First-principles data

[ωB97M-V/SMD//B3LYP-D4] second transition state of Si-Ge bond breaking during aqueous etching of SiGe with HF (modeled by the SiH2(GeH3)-GeH3 cluster), 3 further explicit waters, etchant at 1 mol/L, associative path; at this point: Si-Ge breaks: Si(central)–Ge(leaving) Wiberg index = 0.45, intrinsic atomic orbital (IAO) charge on the Si center = 0.78 e, IAO charge on the leaving Ge = -0.23 e
[ωB97M-V/SMD//B3LYP-D4] first intermediate species in the mechanism by which OH⁻ splits the Si–Ge linkage of SiH2(GeH3)–GeH3 (a molecular cluster model of SiGe) in water, 3 further explicit waters, etchant at 1 mol/L, associative path; at this point: adduct: Si(central)–Ge(leaving) Wiberg index = 0.61, intrinsic atomic orbital (IAO) charge on the Si center = 0.65 e, IAO charge on the leaving Ge = -0.09 e, Si-O WBO (newly formed bond) = 0.45
[ωB97M-V/SMD//B3LYP-D4] second transition state for cleavage of the Si–Ge bond in the SiGe cluster model SiH2(OH)-Ge(GeH3)3 by OH⁻ in water, 3 further explicit waters, etchant at 1 mol/L, associative path; at this point: Si-Ge breaks: Si(central)–Ge(leaving) Wiberg index = 0.66, intrinsic atomic orbital (IAO) charge on the Si center = 1.09 e, IAO charge on the leaving Ge = -0.27 e
[ωB97M-V/SMD//B3LYP-D4] second intermediate in the aqueous cleavage of the Si-Ge bond of Si(SiH3)2(OH)-GeH3 (a cluster model of SiGe) by F⁻, 3 further explicit waters, etchant at 1 mol/L, associative path; at this point: with the bond broken and a new group on the center: Si(central)–Ge(leaving) Wiberg index = 0.34, intrinsic atomic orbital (IAO) charge on the Si center = 1.00 e, IAO charge on the leaving Ge = -0.24 e, Si-F WBO (newly formed bond) = 0.49
[ωB97M-V/SMD//B3LYP-D4] initial intermediate in aqueous-phase Si–Ge bond breaking by HF in the SiHF2–GeH3 cluster model of SiGe, 3 further explicit waters, etchant at 1 mol/L, associative path; at this point: adduct: Si(central)–Ge(leaving) Wiberg index = 0.91, intrinsic atomic orbital (IAO) charge on the Si center = 1.39 e, IAO charge on the leaving Ge = 0.12 e
[ωB97M-V/SMD//B3LYP-D4] first intermediate in the aqueous cleavage of the Si-Ge bond of SiH(GeH3)2-GeH3 (a cluster model of SiGe) by F⁻, 3 further explicit waters, etchant at 1 mol/L, associative path; at this point: adduct: Si(central)–Ge(leaving) Wiberg index = 0.96, intrinsic atomic orbital (IAO) charge on the Si center = 0.44 e, IAO charge on the leaving Ge = 0.19 e, Si-F WBO (newly formed bond) = 0.26
[ωB97M-V/SMD//B3LYP-D4] transition state in the aqueous oxidation of the Si-Ge bond of SiH2(GeH3)-GeH3 (a cluster model of SiGe) by peracetic acid with HF, 3 further explicit waters, etchant at 1 mol/L, its parts already together, one-step oxidation; at this point: Si-O forms, Ge-O forms, Si-Ge breaks, O-O breaks and 2 H transfers: Si(central)–Ge(leaving) Wiberg index = 0.76, intrinsic atomic orbital (IAO) charge on the Si center = 0.53 e, IAO charge on the leaving Ge = 0.18 e, Wiberg bond index (WBI) for the incipient Si–O bond = 0.40
[ωB97M-V/SMD//B3LYP-D4] first transition state for cleavage of the Si–Ge bond in the SiGe cluster model SiH2(OH)-Ge(GeH3)3 by HF2⁻ in aqueous solution, 3 further explicit waters, etchant at 1 mol/L, associative path; at this point: Si-F forms and 2 H transfers: Si(central)–Ge(leaving) Wiberg index = 0.93, intrinsic atomic orbital (IAO) charge on the Si center = 0.92 e, IAO charge on the leaving Ge = -0.17 e, Wiberg bond index (WBI) for the incipient Si–F bond = 0.14
[ωB97M-V/SMD//B3LYP-D4] second intermediate in the aqueous cleavage of the Si-Ge bond of Si(GeH3)2(OH)-GeH3 (a cluster model of SiGe) by water, 3 further explicit waters, in pure water, associative path; at this point: adduct: Si(central)–Ge(leaving) Wiberg index = 0.77, intrinsic atomic orbital (IAO) charge on the Si center = 0.84 e, IAO charge on the leaving Ge = 0.02 e
[ωB97M-V/SMD//B3LYP-D4] the first transition state in the aqueous cleavage of the Si-Ge bond of Si(GeH3)2(OH)-GeH3 (a cluster model of SiGe) by OH⁻, 3 further explicit waters, etchant at 1 mol/L, associative path; at this point: Si-O forms: Si(central)–Ge(leaving) Wiberg index = 0.93, intrinsic atomic orbital (IAO) charge on the Si center = 0.71 e, IAO charge on the leaving Ge = 0.19 e, Wiberg bond index (WBI) for the incipient Si–O bond = 0.11
[ωB97M-V/SMD//B3LYP-D4] first intermediate in the aqueous oxidation of the Si-Ge bond of SiH(OH)2-GeH3 (a cluster model of SiGe) by H2O2, 3 further explicit waters, etchant at 1 mol/L, multistep oxidation; at this point: adduct: Si(central)–Ge(leaving) Wiberg index = 0.84, intrinsic atomic orbital (IAO) charge on the Si center = 1.29 e, IAO charge on the leaving Ge = 0.11 e
[ωB97M-V/SMD//B3LYP-D4] third transition state in the aqueous cleavage of the Si-Ge bond of SiH2(GeH3)-GeH3 (a cluster model of SiGe) by HF with acetic acid, 3 further explicit waters, etchant at 1 mol/L, its parts already together, associative path; at this point: H transfer: Si(central)–Ge(leaving) Wiberg index = 0.05, intrinsic atomic orbital (IAO) charge on the Si center = 0.89 e, IAO charge on the leaving Ge = -0.16 e
[ωB97M-V/SMD//B3LYP-D4] second transition state for cleavage of the Si–Ge bond in the SiGe cluster model SiH2F-GeH3 by HF2⁻ in water, 3 further explicit waters, etchant at 1 mol/L, associative path; at this point: Si-Ge breaks: Si(central)–Ge(leaving) Wiberg index = 0.33, intrinsic atomic orbital (IAO) charge on the Si center = 1.38 e, IAO charge on the leaving Ge = -0.28 e
[ωB97M-V/SMD//B3LYP-D4] the first transition state in the aqueous cleavage of the Si-Ge bond of SiH2(GeH3)-GeH3 (a cluster model of SiGe) by F⁻, 3 further explicit waters, etchant at 1 mol/L, associative path; at this point: Si-F forms: Si(central)–Ge(leaving) Wiberg index = 0.87, intrinsic atomic orbital (IAO) charge on the Si center = 0.48 e, IAO charge on the leaving Ge = 0.09 e, Wiberg bond index (WBI) for the incipient Si–F bond = 0.18
[ωB97M-V/SMD//B3LYP-D4] TS1 for Si–Ge cleavage by HF in the SiGe cluster model SiH(GeH3)F-GeH3 in aqueous solution, 3 further explicit waters, etchant at 1 mol/L, associative path; at this point: Si-F forms and H transfer: Si(central)–Ge(leaving) Wiberg index = 0.97, intrinsic atomic orbital (IAO) charge on the Si center = 0.82 e, IAO charge on the leaving Ge = 0.20 e, Wiberg bond index (WBI) for the incipient Si–F bond = 0.15
[ωB97M-V/SMD//B3LYP-D4] intermediate in the aqueous oxidation of the Si-Ge bond of SiH2(GeH3)-GeH3 (a cluster model of SiGe) by H2O2 with F⁻, 3 further explicit waters, etchant at 1 mol/L, its parts already together, multistep oxidation; at this point: adduct: Si(central)–Ge(leaving) Wiberg index = 0.79, intrinsic atomic orbital (IAO) charge on the Si center = 0.52 e, IAO charge on the leaving Ge = 0.04 e, Si-O WBO (newly formed bond) = 0.31
[ωB97M-V/SMD//B3LYP-D4] second transition state of Si-Ge bond breaking during aqueous etching of SiGe with H3PO4 (modeled by the Si(GeH3)(OH)2-GeH3 cluster), 3 further explicit waters, etchant at 1 mol/L, associative path; at this point: Si-Ge breaks: Si(central)–Ge(leaving) Wiberg index = 0.23, intrinsic atomic orbital (IAO) charge on the Si center = 1.46 e, IAO charge on the leaving Ge = -0.35 e
[ωB97M-V/SMD//B3LYP-D4] the second intermediate in the aqueous cleavage of the Si-Ge bond of SiH(GeH3)2-GeH3 (a cluster model of SiGe) by HF, 3 further explicit waters, etchant at 1 mol/L, associative path; at this point: with the bond broken and a new group on the center: Si(central)–Ge(leaving) Wiberg index = 0.06, intrinsic atomic orbital (IAO) charge on the Si center = 0.76 e, IAO charge on the leaving Ge = -0.25 e, Si-F WBO (newly formed bond) = 0.55
[ωB97M-V/SMD//B3LYP-D4] first transition state in the aqueous cleavage of the Si-Ge bond of Si(OSiH3)3-GeH3 (a cluster model of SiGe under its native oxide) by HF2⁻, 3 further explicit waters, etchant at 1 mol/L, associative path; at this point: Si-F forms: Si(central)–Ge(leaving) Wiberg index = 0.89, intrinsic atomic orbital (IAO) charge on the Si center = 1.54 e, IAO charge on the leaving Ge = 0.17 e, Wiberg bond index (WBI) for the incipient Si–F bond = 0.17
[ωB97M-V/SMD//B3LYP-D4] first intermediate in the aqueous cleavage of the Si-Ge bond of Si(GeH3)(OH)2-GeH3 (a cluster model of SiGe) by F⁻, 3 further explicit waters, etchant at 1 mol/L, associative path; at this point: adduct: Si(central)–Ge(leaving) Wiberg index = 0.74, intrinsic atomic orbital (IAO) charge on the Si center = 1.32 e, IAO charge on the leaving Ge = 0.01 e, Si-F WBO (newly formed bond) = 0.41
[ωB97M-V/SMD//B3LYP-D4] TS1 for Si-Ge hydrolysis of SiH3-GeH3 (SiGe cluster model) in water, 3 further explicit waters, in pure water, direct path with no adduct; at this point: Si-O forms, Si-Ge breaks and 2 H transfers: Si(central)–Ge(leaving) Wiberg index = 0.50, intrinsic atomic orbital (IAO) charge on the Si center = 0.82 e, IAO charge on the leaving Ge = -0.17 e, Wiberg bond index (WBI) for the incipient Si–O bond = 0.51
[ωB97M-V/SMD//B3LYP-D4] Si(GeH3)2F–GeH3 in an aqueous environment, initial state, bond at the dash not yet attacked: Si(central)–Ge(leaving) Wiberg index = 0.96, intrinsic atomic orbital (IAO) charge on the Si center = 0.66 e, IAO charge on the leaving Ge = 0.22 e, E_HOMO = -9.369 eV, E_LUMO (possibly a diffuse state) = 0.853 eV
[ωB97M-V/SMD//B3LYP-D4] the second transition state in the aqueous cleavage of the Si-Ge bond of Si(GeH3)2F-GeH3 (a cluster model of SiGe) by water, 3 further explicit waters, in pure water, associative path; at this point: Si-Ge breaks: Si(central)–Ge(leaving) Wiberg index = 0.10, intrinsic atomic orbital (IAO) charge on the Si center = 1.15 e, IAO charge on the leaving Ge = -0.37 e
[ωB97M-V/SMD//B3LYP-D4] TS1 for Si–Ge cleavage by H3PO4 in the SiGe cluster model SiH2(GeH3)-GeH3 in aqueous solution, 3 further explicit waters, etchant at 1 mol/L, direct path with no adduct; at this point: Si-O forms and Si-Ge breaks: Si(central)–Ge(leaving) Wiberg index = 0.06, intrinsic atomic orbital (IAO) charge on the Si center = 0.82 e, IAO charge on the leaving Ge = -0.39 e, Wiberg bond index (WBI) for the incipient Si–O bond = 0.62